DFT results

Within PBEsol, ordered Zr<sub>0.75</sub>Hf<sub>0.25</sub>O<sub>2</sub> (P-4m2, tetragonal) (-1.5% biaxial strain parallel to (110)) is found to have a V/N of 10.7 Å³ per atom. TaNbMo3 (Cm) (+2% uniaxial strain along [010], other dimensions held) was studied in rev-vdW-DF2, where its DOS within ~0.2 eV of E<sub>F</sub> equals 0.558 states/eV per atom, its strain energy equals 8.312 meV/atom and its uniaxial normal stress (compression negative) equals 7.748 GPa. TiVHfN<sub>3</sub> (P3m1, trigonal) was studied in PET-OMat-S (machine-learned potential), where its V/N equals 10.1 Å³ per atom. Within PW91, VTiO<sub>4</sub> (Pc, monoclinic) is found to have a DOS within ~0.4 eV of E<sub>F</sub> of 0.358 states/eV per atom and a largest on-site spin moment of 0.917 μB. Within PBEsol, PbRb<sub>2</sub>Cl<sub>6</sub> (Fm-3m, cubic) is found to have a ν<sub>VRH</sub> of 0.286, a longitudinal sound speed in the polycrystalline material of 2.419 km/s, an aggregate shear-wave velocity V<sub>S</sub> of 1.324 km/s and a θ<sub>D</sub>^el of 142.4 K. Sc3GaAl2N6 (Amm2) (-2.4% biaxial strain in the (100) plane) was studied in r2SCAN, where its cell length a equals 4.518 Å, its cell parameter along the b axis equals 3.381 Å, its lattice parameter c equals 18.10 Å, its theoretical density equals 4.115 g/cm^3, its mean nearest-neighbour distance equals 1.931 Å and its smallest first-neighbour distance of scandium equals 2.004 Å. Within PBEsol, In<sub>2</sub>Ca<sub>3</sub>Sb<sub>4</sub> (Pnnm, orthorhombic) is found to have an enthalpy of formation of -0.66 eV/atom. Al<sub>5</sub>Cu<sub>5</sub>Ru<sub>2</sub> (R3, rhombohedral) (+2% (0001) biaxial strain, out-of-plane dimension fixed) was studied in PBE, where its mean nearest-neighbour distance equals 2.557 Å, its smallest first-neighbour distance of ruthenium equals 2.518 Å and its longest Ru bond length in the first coordination shell equals 2.800 Å. NiAg<sub>2</sub>O<sub>2</sub>F (P-3m1, trigonal) was studied in PBE+U, where its enthalpy of formation equals -0.87 eV/atom. Within LDA, ZrTiTa2Si2 (Amm2) (at 3 GPa) is found to have a V/N of 15.9 Å³ per atom. SnSi<sub>5</sub>C<sub>3</sub>Ge<sub>3</sub> (Cm, monoclinic) was studied in SevenNet-0 (machine-learned potential) (remark: without LO-TO splitting), where its highest Γ-point phonon frequency equals 726 cm-1. Bi<sub>2</sub>Ag<sub>2</sub>SO<sub>3</sub> (Imm2, orthorhombic) was studied in PBE+D3(BJ), where its hole eff. mass (directional harmonic avg.) equals 0.219 mₑ. MoW<sub>2</sub>N<sub>3</sub> (Amm2, orthorhombic) was studied in WC, where its DOS within ~0.2 eV of E<sub>F</sub> equals 0.520 states/eV per atom. NiCuFe<sub>2</sub> (P3m1, trigonal) was studied in PBE, where its magnetization M equals 1.42 μ_B/atom. A two-dimensional crystal of NbSeS was studied in PBE, where its DOS within ~0.2 eV of E<sub>F</sub> equals 0.939 states/eV per atom. TaScO<sub>4</sub> (I-4m2, tetragonal) was studied in WC, where its V/N equals 13.1 Å³ per atom.